DFT results

KVF₄ (Pmmn) was studied in PBE+U, where its volume equals 15.5 Å³/atom. SrTi₂GeO₆ (P4/mmm) (6 GPa) was studied in GGA-PBEsol, where its volume equals 11.2 Å³/atom. MnFe2Pd4Ni5 (Pmm2) (+1% biaxial strain in the (001) plane) was studied in PET-OMat-S (machine-learned potential), where its volume equals 12.9 Å³/atom. Within PET-OMat-S (machine-learned potential), NiAuSi₄ (P4/mmm) (4.5 GPa) is found to have a volume of 15.4 Å³/atom. zinc-blende GaSb (F-43m) was studied in PW91, where its volume equals 29.9 Å³/atom. Sn₃N₄ (P31c) was studied in GGA-PBEsol, where its volume equals 16.9 Å³/atom. AgAuSn (I4mm) was studied in MACE-MPA-0 (machine-learned potential), where its volume equals 20.6 Å³/atom. Within GGA-PBE, Zn₄SbB₃O₁₀ (Cm) (+2% uniaxial strain parallel to [100]) is found to have a volume of 12.1 Å³/atom.